Computed values

When the (110) surface of Ir5Rh4Co [P4/mmm] (7.6 Å film) is calculated with DFT-HSE06 (remark: doubtful: it includes the strain energy of another functional's geometry), the surface energy is 2.94 J m-2.